Calculated properties

formula & system & theory & remark & result \\
\hline
amorphous ternary oxide containing indium and zinc in a mole ratio of 2 to 1 & In atom (bonded to 6 O at 2.12 to 2.34 Å), non-defective cell, melt-quench realization 7 & LAK on r2SCAN geometries & such values missed their lab check, which had only other elements; a learned potential made the glass & indium-115 quadrupolar coupling C_Q 174 MHz \\
amorphous ternary oxide containing indium and zinc in a mole ratio of 5 to 1 & In atom (bonded to 5 O; 2.63 Å from the defect) at interstitial H (charge +1; as a hydroxyl; nearest metals Zn at 2.3 Å, In at 2.4 Å, In at 2.4 Å, In at 2.6 Å and In at 3.7 Å) & DFT (r2SCAN) & such values missed their lab check, which had only other elements; a learned potential made the glass & indium-115 quadrupolar coupling C_Q 173 MHz; asymmetry η$_Q$ of the quadrupole coupling tensor 0.11 \\
amorphous In-Ga-Zn oxide (In:Ga:Zn = 3:2:1) & In atom (bonded to 6 O; 3.97 Å from the defect) at an O vacancy holding one H (charge +1; as H on metal; the missing O was bonded to 2 In, 1 Ga and 1 Zn; nearest metals In at 2.0 Å, In at 2.1 Å, Ga at 2.7 Å, Zn at 2.9 Å and Zn at 3.0 Å) & LAK on r2SCAN geometries & such values missed their lab check, which had only other elements; a learned potential made the glass & indium-115 quadrupolar coupling C_Q -180 MHz \\
amorphous In-Ga oxide (In:Ga = 2:1) & In atom (bonded to 7 O; 3.17 Å from the defect) at interstitial H (charge -1; as H on metal; nearest metals Ga at 1.6 Å, In at 2.1 Å, In at 2.6 Å, In at 3.2 Å and In at 3.5 Å) & HSE06 on r2SCAN geometries & such values missed their lab check, which had only other elements; a learned potential made the glass; usually not the lowest form at this charge & indium-115 quadrupolar coupling C_Q -389 MHz \\